SiO$_{2}$(101) (α-cristobalite, 4.9 single silanols/nm²), band of the bend of CH bonded to two C and Ru (mixed with the C-C stretch of CH3 bonded to C; C-C stretch of CH2 bonded to C and Ru; the higher in wavenumber of 2 such; one mode per cell) at the reacting site after the step O-H* + Ru(EtCp)(dmpd) → O-Ru(dmpd)* + EtCpH (dmpd = 2,4-dimethylpentadienyl), 1.6 nm² supercell by rev-vdW-DF2 (remark: not checked against measurements; the product may have lower forms) → out-of-plane IR intensity per cell 0.0 km/mol